r2SCAN gives Li7AsF4 (I4/mmm) a calculated band-gap energy of 2.0 eV.

PBE predicts that K3Au5In (Imma) has a density of 8.30 g/cm3, a decomposition energy (negative if stable) of -4 meV per atom, a cohesive energy of 2.57 eV per atom and a density of states at the Fermi level of 0.291 per eV per atom.

r2SCAN gives BaCu(SeO3)2 (C2/c) a density of 4.54 g/cm3, a decomposition energy (negative if stable) of -13 meV per atom and a cohesive energy of 4.24 eV per atom.

CCSD(T) on pairs of molecules (with Hartree-Fock, MP2 and D4 for the rest) gives HClO (hypochlorous acid) (P2_12_12_1) an E_latt from CCSD(T) of 43.1 kJ/mol.

PBE predicts that ScTiSi (Pnma) has a maximum local magnetic moment of 0.52 μB, a magnetic polarization J of 0.20 T, an abs(P(EF)) of 8 % and an energy change from FM to the most stable non-FM ordering of 2 meV per magnetic atom.

r2SCAN+rVV10 predicts that Cu2PtCl6 (C2/m) has a formation energy from the elements of -0.7 eV per atom.

r2SCAN gives LiSrSb (P6_3/mmc) a calculated band-gap energy of 1.2 eV.

r2SCAN gives NaCoSi2O6 (P4_32_12) an average volume per atom of 13 A^3/atom.

r2SCAN+U gives MnCrTi2O6 (P1) a calculated minimum vertical gap between the valence and conduction bands of 0.66 eV.

r2SCAN predicts that HgHfCl6 (R-3) has a high-frequency dielectric constant ε∞ (r2SCAN) of 4.19.

HSE06 predicts that LiCuMnSe2 (I-4) has an average volume per atom of 21 A^3/atom.

r2SCAN gives Ba2MgOsO6 (Fm-3m) an energy cost of O2 loss of 5.08 eV per molecule and a weight fraction released as O2 in the first step of 8.2 %.